## Sc2Rh4Pt2B in I4/mmm, No. 139
r²SCAN results
shortest Rh–B bond length: 2.06 Å
shortest Pt–B bond length: 2.07 Å
shortest Sc–Rh bond length: 2.83 Å

## MoFe14Si in Cmmm
r²SCAN results
Fe–Fe nearest-neighbor distance: 2.45 Å
shortest Fe–Si bond length: 2.49 Å
shortest Mo–Fe bond length: 2.49 Å

## Ta(PO4)2 in Pnma, No. 62
r²SCAN results
shortest P–O bond length: 1.49 Å
shortest Ta–O bond length: 1.93 Å

## Tl2ZnCoF6 in Fm-3m, No. 225
r²SCAN+U results
shortest Zn–F bond length: 2.06 Å
shortest Co–F bond length: 2.07 Å
shortest Tl–F bond length: 2.92 Å